Calculated properties

Calculations on ReO3-type CaF6Zr with PBEsol yield a minimum optical phonon frequency ω_min at the Γ point (imaginary modes negative) of 30.44 cm-1.